DFT results

orthorhombic Sc2Pd2AgAu (Amm2)
functional: PET-MAD-S 1.6 (machine-learned potential)
V/N: 17.6 Å^3/atom

double perovskite NaK2GaF6
functional: HSE06
theoretical energy gap: 8.71 eV